DFT results

DFT (PBEsol) gives the band of the S-H stretch of SH bonded to Hf (one mode per cell) at the reacting site after the step O-Hf(OMe)3* + H2S → O-Hf(OMe)2(SH)* + MeOH (earlier: Hf(OMe)4 monomer binds at O-H and loses OMe as MeOH) on α-cristobalite SiO2(101) with 4.9 single silanols per nm² (1.6 nm² cell) (remark: not checked against measurements; the product may have lower forms) a surface-normal component of the infrared intensity per cell of 0.2 km/mol. r2SCAN+rVV10 predicts that the band of the antisymmetric stretch of H bonded to Ge and Si (one mode per cell) at the reacting site after the step Cl* + H* → HCl(g) (with both atoms from the first of two neighbouring top atoms that aren't dimerised (SiH-Cl and GeH-H); each site atom also has an outer H) on Si(001)-(2×1) slab with the remaining surface sites passivated by hydrogen (2.4 nm² supercell) (remark: not checked against measurements; the product may have lower forms) has a surface-normal component of the infrared intensity per cell of 8.8 km/mol.